First-principles data

r2SCAN+rVV10 with HSE06 band edges run on trigonal Mo2Se3S (P3m1), Se_S defect, at the chemical potential limit most favorable to the defect finished: defect formation energy at the valence band maximum (q = 0) = -0.07 eV
HSE run on sinoite (Si2N2O), V_Si–V_O complex (remark: v_Si can rearrange into a lower defect) finished: binding energy E_b (positive means attraction) for (V_O–V_Si)⁰ formed from V_O⁰ + V_Si⁰ = 3.09 eV, binding energy E_b (positive means attraction) for (V_O–V_Si)⁻ formed from V_O⁰ + V_Si⁻ = 3.65 eV
HSE run on triclinic TcReS4 (P-1) finished: theoretical band gap of the monolayer = 1.91 eV
r²SCAN run on LaCu0.375Al0.625O3 (R-3c), random alloy finished: average magnitude of the local Cu spin moment (atomic spheres) = 0.89 Bohr magnetons, average magnitude of the local O spin moment (atomic spheres) = 0.05 Bohr magnetons
r2SCAN with HSE06 band edges run on ZnGa2Se4 (P-42m), Zn on Ga's site, in the growth that favours it most (remark: further charges may be stable) finished: defect formation energy at the valence band maximum (q = 0) = 0.87 eV, defect formation energy at the valence band maximum (q = -1) = 1.40 eV
r²SCAN run on Ni20AlB14 (Fm-3m), (100) surface, ending in B over 4 B finished: mean tensile surface stress (τ_11 + τ_22)/2 = 4.2 N/m
r2SCAN with HSE06 band edges run on monoclinic Ga2CaO4, Ga_Ca defect, crystallographic site 4e, x/a = 0.46, y/b = 0.24, z/c = 0.15 (remark: further charges may be stable) finished: trap level E_t − E_v (+/-) = 3.98 eV, trap depth E_c − E_t (+/-) = 0.90 eV
r2SCAN+rVV10 with HSE06 band edges run on monoclinic HgMg2Se3 (Cc), V_Mg defect, 4a site (0.0, 0.25, 0.5), most favorable growth conditions for the defect finished: formation energy ΔE_f with the Fermi level at the center of the bandgap = 1.72 eV
HSE run on (0001) trigonal Ga2NiS4 surface (P-3m1), top layer S, then Ga, from the bulk band edges finished: valence band maximum below the vacuum level = 5.4 eV
DD-RSH-CAM run on monoclinic Al2Si2O7 (C2/c), Al_Si defect finished: trap level E_t − E_v (+/0) = 1.32 eV, donor ionization energy (+/0) = 8.37 eV, acceptor ionization energy (0/-) = 3.56 eV, trap depth E_c − E_t (0/-) = 6.13 eV
r²SCAN run on (100) Heusler AlMnPd2 surface, top layer half a plane of MnAl, then 2 Pd finished: work function φ = 3.8 eV
r²SCAN run on (110) orthorhombic Cu3PSe2S2 surface (Pmn2_1), top layer Cu, then Se finished: mean tensile surface stress (τ_11 + τ_22)/2 = -0.5 N/m